Calculations on cobalt at the silicon position in 3C-SiC [F-43m, no. 216] (with the pure elements as reservoirs) with r2SCAN with HSE06 band edges (remark: not checked against measurements) yield a ΔHf (EF = E_VBM + Eg/2) of 3.70 eV and a ground-state defect charge for EF − EV = Eg/2 of 1 e.

With rev-vdW-DF2 with HSE06 band edges, we obtain for carbon at the hafnium position in ferroelectric orthorhombic HfO2 (with the pure elements as reservoirs) (remark: not checked against measurements) a ΔHf (EF = E_VBM + Eg/2) of 9.05 eV and a ground-state defect charge for EF − EV = Eg/2 of 0.00 e.

With r2SCAN with HSE06 band edges, we obtain for lithium in an interstitial position in ZrO2 [P4_2/nmc, no. 137] (with the pure elements as reservoirs) (remark: a lower state may be missing; not checked against measurements) a ΔHf (EF = E_VBM + Eg/2) of -0.92 eV and a ground-state defect charge for EF − EV = Eg/2 of 1 e.

With rev-vdW-DF2 with HSE06 band edges, we obtain for phosphorus at the oxygen position in ordered Hf0.5Zr0.5O2 [P2_1, no. 4] (an ordered alloy, on the 2a site with 2 Zr + 1 Hf + 1 O neighbours at a mean 2.21 Å, with the pure elements as reservoirs) (remark: not checked against measurements) a ΔHf (EF = E_VBM + Eg/2) of 7.79 eV and a ground-state defect charge for EF − EV = Eg/2 of 1 e.